First-principles data

- SnGeSSe [Pmc2₁, #26], +1% biaxial strain in the (001) plane: rev-vdW-DF2 electron effective mass 0.28 m_e
- Al₄P₃As [Cm, #8]: PBE+D3 (remark: doubtful) electron effective mass 0.32 m_e
- diindium pentatelluride [I4/m, #87]: DFT (PBEsol) electron effective mass 0.30 m_e
- rock-salt rubidium bromide [Fm-3m, #225], at 3 GPa: DFT-LDA electron effective mass 0.33 m_e
- cubic barium zirconate [Pm-3m, #221], -1.6% uniaxial strain along [110]: DFT (PBEsol) electron effective mass 0.46 m_e
- KNCO [R3m, #160]: DFT-LDA electron effective mass 0.67 m_e
- zinc fluoride [P6₂22, #180]: GLLB-SC electron effective mass 0.68 m_e
- lead strontium hafnium oxide PbSrHf₂O₆ [Pmm2, #25]: WC (remark: doubtful) electron effective mass 1.07 m_e
- KTaO3 [Pm-3m], +2.4% biaxial strain in the (111) plane, other dimensions held: DFT (PBE) (remark: doubtful: the result may have an error that comes from the set-up or the analysis) electron effective mass 0.43 m_e [observed: unstrained KTaO3 (perovskite, Pm-3m): electron mass 0.8 m_e (density-of-states, Seebeck coefficient)]
- PbGeO₂ [P4/nmm, #129]: DFT-LDA electron effective mass 0.36 m_e
- Na3LiNb4O12 [C2], +1.5% biaxial strain in the (001) plane: DFT (r2SCAN) electron effective mass 3.54 m_e
- nickel platinum fluoride NiPtF₆ [R-3, #148], -1.5% biaxial strain in the (0001) plane: DFT-LDA (remark: doubtful) electron effective mass 5.88 m_e